Simulation summary

wurtzite GaAs (P63mc) (+1% biaxial strain in the (10-10) plane) was studied in PBE, where its strain energy Es equals 1.931 meV atom⁻¹ and its average in-plane normal stress (+ tensile, − compressive) equals 1.268 GPa.

4H-silicon carbide (#186) (+1.5% biaxial strain in the (0001) plane) was studied in Vashishta (force field), where its strain energy Es equals 6.363 meV atom⁻¹ and its average in-plane normal stress (+ tensile, − compressive) equals 6.370 GPa.

ordered Ba0.5Sr0.5TiO3 (#225) (+1.5% uniaxial strain along [111], other dimensions held) was studied in rigid-ion Morse (force field), where its strain energy Es equals 2.866 meV atom⁻¹ and its uniaxial stress σ (positive in tension) equals 4.852 GPa.

Within PBE+D3(BJ), Bi2Te2Se (R-3m) (-3% biaxial strain in the (0001) plane) is found to have a strain energy Es of 13.33 meV atom⁻¹ and an average in-plane normal stress (+ tensile, − compressive) of -2.307 GPa.

Ge2Bi2Te5 (Cm) (+1% biaxial strain in the (010) plane) was studied in PBEsol, where its strain energy Es equals 1.345 meV atom⁻¹ and its average in-plane normal stress (+ tensile, − compressive) equals 0.731 GPa.

matlockite (PbFCl) (#129) (-3% biaxial strain in the (100) plane) was studied in LDA, where its strain energy Es equals 10.17 meV atom⁻¹ and its average in-plane normal stress (+ tensile, − compressive) equals -2.956 GPa.

Within rigid-ion Morse (force field), ordered Sn0.75Ge0.25O2 (#121) (+2.4% biaxial strain in the (001) plane, other dimensions held) is found to have a strain energy Es of 21.64 meV atom⁻¹ and an average in-plane normal stress (+ tensile, − compressive) of 12.18 GPa.

WSiC2 (#8) (+0.5% uniaxial strain along [100]) was studied in PET-OMAD-S (machine-learned potential), where its strain energy Es equals 0.246 meV atom⁻¹ and its uniaxial stress σ (positive in tension) equals 1.397 GPa.